crystal  symmetry  system  method  remark  result  experiment
rhombohedral Ti4C3Sn  R-3m  -  PBEsol+DMFT  -  calculated VBM–CBM gap 0.00 eV  -
rutile-type NiF2  -  -  PBEsol+SOC  -  maximum local spin moment 1.586 Bohr magnetons; largest magnitude of the atomic orbital moment μL 0.158 Bohr magnetons  ordered moment = 2 μB (tetragonal, for Ni, 23 K)
rhombohedral Mo3Ru3Ga2  R3m  +3% equibiaxial strain in (0001)  PBEsol  -  atomic volume 14.7 A^3/atom  -
trigonal Ti2SnS3Se3  P3m1  uniaxially strained by -1.5% along [1-100]  r2SCAN+rVV10  -  atomic volume 21.9 A^3/atom  -
Mg4Pt3Al  P4/mmm  on the lattice of Mg4Pt3In  LDA  -  electronic density of states near the Fermi level (within about 0.2 eV) 0.330 states/eV per atom  -
orthorhombic Sc5Sb4S  Immm  -  PBEsol  -  atomic volume 23.0 A^3/atom  -
monoclinic ordered Cu2GeTe0.5S0.5Se2  Cm  -2% equibiaxial strain in (010)  PET-OMat-S (machine-learned potential)  -  atomic volume 22.0 A^3/atom  -
tetragonal Cu4O3  I41/amd  -  HSE06  -  total magnetic moment per atom 0.29 μ_B/atom  -
rhombohedral In2Al5P6As  R3m  -  LAK  -  50th-percentile optical transition energy 5.261 eV  -
tetragonal Ba6Bi3S2  I4/mmm  -  AM05  -  electronic density of states near the Fermi level (within about 0.4 eV) 0.498 states/eV per atom  -
10H-ZnS  -  [11-20]–[1-100] shear strain: +1.5%  GW (G0W0@r2SCAN)  doubtful: the k-mesh, or the interpolation on it, may be too coarse  calculated direct band gap 3.557 eV  unstrained ZnS (cubic, F-43m): band gap = 3.67 eV (298 K)
C7H4NiO2S7  C2/c  at 2 GPa  r2SCAN  -  calculated VBM–CBM gap 0.56 eV  -